DFT results

When the reaction Mo((CH3)3CN)2Cl2(g) + CH3CH(CH3)OH(g) → Mo(s) + 2 CH3C(CH2)CH3(g) + CH3C(CH3)O(g) + H2(g) + N2(g) + 2 HCl(g) is calculated with optB88-vdW//rev-vdW-DF2 (remark: this method missed its lab check, putting depositions too far uphill), the electronic reaction energy ΔE<sub>r</sub> is 3.80 eV, the free energy of reaction, ΔG<sub>r</sub>, at 200 °C and a partial pressure of 1 bar for each gas is -0.41 eV, the free energy of reaction, ΔG<sub>r</sub>, at 300 °C and a partial pressure of 1 bar for each gas is -1.15 eV and the free energy of reaction, ΔG<sub>r</sub>, at 400 °C and a partial pressure of 1 bar for each gas is -1.89 eV.

When wurtzite Al<sub>0.75</sub>Sc<sub>0.25</sub>N carrying Ti on the cation sublattice at 8.33% site occupancy and C on the anion sublattice at 8.33% site occupancy (σ = 0, single SQS configuration, Al<sub>32</sub>Sc<sub>12</sub>Ti<sub>4</sub>C<sub>4</sub>N<sub>44</sub>) is calculated with r2SCAN+rVV10, the longitudinal wave velocity along the c axis at constant electric displacement is 8.91 km s⁻¹.

When a Si atom (bonded to 3 O at 1.62 to 1.64 Å and 1 Si at 2.41 Å; 0.2 Å into the Si from the interface) in a stack of SiO2 on Si(001) (model 2) is calculated with PBEsol ΔSCF on HSE06 geometries (remark: atoms' shifts narrowly missed their lab check; one small model of the interface; the frozen core made Si's shifts 12% too large in test molecules), the Si 2p BE shift (reference: mean Si⁰ peak position inside the Si layer) is 2.42 eV, the Si 2p binding energy shift without final-state screening, measured from the average line inside the silicon is 1.28 eV and the final-state screening component of the Si 2p XPS shift from the mean line in the bulk-like region of the Si is 1.14 eV.

When the reaction O-H* + Hf(NMe2)4 → O-Hf(NMe2)3* + HNMe2 (first ligand exchange) on amorphous HfO<sub>2</sub> with 6.7 OH/nm² (surface supercell of 1.19 nm²) is calculated with rev-vdW-DF2//r2SCAN+rVV10 (remark: r2SCAN+rVV10 missed its lab check on barriers; a barrierless path may exist; a lower path may exist; one patch of a glass that a learned potential made), the activation barrier relative to the adsorbed state is 0.37 eV, the relative energy of the transition state (zero = separated reactants) is -1.46 eV, the reverse activation energy from the adsorbed products is 1.23 eV and the overall reaction barrier, maximum energy rise from any state to a subsequent state, including product desorption is 0.94 eV.